Calculated properties

formula  space group  case  functional  remark  result
BiSb3SeTe5  No. 8  neutral interstitial hydrogen atom (H_i), 30-atom cell  revPBE+D3(BJ)  -  calculated HOMO-LUMO energy gap ΔEHL 0.000 eV
BaSnS2(010) surface  No. 14  11.9 Å film  PET-OMAD-S (machine-learned potential)  -  specific surface energy 0.21 J/m2
L12 Pd3Fe(111) surface  -  11.0 Å film  PBE  -  total magnetic moment per atom 1.06 Bohr magnetons per atom
In3Sb3Se4S2Te3  -  two-dimensional crystal  PBEsol  doubtful: the cell and its end members may not have kept one structure  enthalpy of mixing from the two-dimensional end members InSbSe2Te and InSbS2Te of the same structure type 2.466 meV per atom